First-principles data

Task: estimate the r²SCAN result for a substitutional gold impurity at the boron site (AuB) in tetragonal CuBS2 (space group I-42d) (sublattice concentration 1/8).
Answer: a-axis lattice constant 5.014 Å, cell parameter along the c axis 9.397 Å, average distance from the dopant site to its 4 nearest neighbors 2.366 Å and volume change per atom 5.027 %

Task: estimate the r²SCAN result for a substitutional sodium impurity at the copper site (NaCu) in L12 CuAu3 (sublattice concentration 1/8).
Answer: a-axis lattice constant 4.026 Å, average distance from the dopant site to its 12 nearest neighbors 2.889 Å and volume change per atom 1.079 %

Task: estimate the r²SCAN result for rhombohedral CuScOS (space group R-3m).
Answer: a-axis lattice constant 3.627 Å and cell parameter along the c axis 28.66 Å

Q: What does PBEsol give for a substitutional lutetium impurity at the vanadium site (Lu(V)) in CsCl-type RuV (25% Lu-doped)?
A: The a-axis lattice constant is 3.050 Å, the average distance from the dopant site to its 8 nearest neighbors is 2.641 Å and the volume change per atom is 8.193 %.